Computed values

A neutral Si interstitial in Cu2Ba3Si4 [C2/m] (27-atom cell, from the pure elements) was studied in r2SCAN+rVV10 (remark: doubtful: it includes the strain energy of another functional's geometry), where its defect formation energy equals 0.9 eV.
Sn2Cu3Ni6Sb [P-3m1] was studied in DFT (r2SCAN), where its volume equals 13 Å³/atom.
A neutral Ca vacancy (site 2 of 3) in Ca6Ge2O [P21/c] (36-atom cell, from the pure elements) was studied in DFT (PBEsol), where its defect formation energy equals 1.4 eV.
A neutral Te vacancy (4-fold site) in ScAgTe2 [R3m] (28-atom cell, from the pure elements) was studied in vdW-DF3-opt2 (remark: doubtful: it includes the strain energy of another functional's geometry), where its defect formation energy equals 2.2 eV.
Within DFT (PBEsol), a sheet of TaS2 (remark: doubtful: the cell's symmetry or starting geometry may have kept it from a lower structure) is found to have a density of states within about 0.4 eV of the Fermi level of 0.612 states/eV per atom.
ordered PbS0.4Se0.4Te0.2 [Cm] was studied in HISS+SOC (remark: doubtful: the cell's symmetry or starting geometry may have kept it from a lower structure), where its computed widest gap near the Fermi level equals 0.286 eV and its computed gap between filled and empty levels equals 0.286 eV.
Experimentally, bulk MgF2 (P42/mnm) has a band gap of 12.2 eV. Within sX-LDA, α-PbO2-type MgF2(010) surface (5.6 Å film) is found to have a computed smallest direct gap of 8.759 eV.
Within DFT-LDA, Ti5B3Si2 [C2/m] is found to have a density of states within about 0.4 eV of the Fermi level of 0.527 states/eV per atom.
Mn3Nb2Ti [P4/mmm] was studied in DFT (PBEsol), where its volume equals 13 Å³/atom.
The (101) surface of LiYF4 [I41/a] (9.3 Å film) was studied in DFT (r2SCAN) (remark: doubtful: the cell's symmetry or starting geometry may have kept it from a lower structure), where its surface energy equals 1.1 J/m2.
Rh substituting for Zn in Ag2ZnSiO4 [Pc] (1 in 4) was studied in DFT (r2SCAN), where its net spin moment of the cell equals 3 μB.
CoFeLa2CGe2(010) surface [Cm] (8.0 Å film) was studied in DFT (r2SCAN), where its density of states within about 0.2 eV of the Fermi level equals 0.764 states/eV per atom.